Computed values

| Formula | Case | Method | Remark | Result |
|---|---|---|---|---|
| near-interface oxygen vacancy in a-SiO2/a-InGaZnO4 | 1.3 Å into the amorphous InGaZnO4 from interface 1, at a site bonded to 1 Ga + 2 In | hybrid DFT (HSE06) | one site in one model | net spin moment of the cell at charge 0 0.00 μ_B; shortest Ga–In separation across the vacancy, charge state 0 2.59 Å |
| near-interfacial H_i defect in an a-Al2O3/a-InGaZn4O7 stack | 2.2 Å into the amorphous InGaZn4O7 from interface 1, bonded to 1 O at charge +1, bonded to 2 Ga at charge -1 | hybrid DFT (HSE06) | one site in one model | net spin moment of the cell at charge 0 1 μ_B; length of the shortest bond formed by the H atom, with Ga, charge state 0 1.909 Å; q_IAO(H), charge state 0 0.02 e; Hirshfeld spin moment of the H atom carrying the most spin, charge state 0 0.37 μ_B |
| an O vacancy with added N near the interface of amorphous Al2O3 on amorphous InGaZnO4 | 0.6 Å into the amorphous Al2O3 from interface 1 | hybrid DFT (HSE06) | one site in one model; its depth differs with its charge | net spin moment of the cell at charge +1 0.00 μ_B; length of the shortest bond formed by the N atom, with O, charge state +1 1.52 Å; q_IAO(N), charge state +1 -0.56 e |
| O vacancy with added N near the interface of monoclinic HfO2(001) on amorphous SiO2 | 0.2 Å into the monoclinic HfO2 from interface 1 | hybrid DFT (HSE06) | one site in one model | net spin moment of the cell at charge +2 1 μ_B; length of the shortest bond formed by the N atom, with O, charge state +2 1.36 Å; q_IAO(N), charge state +2 -0.34 e; Hirshfeld spin moment of the N atom carrying the most spin, charge state +2 0.64 μ_B |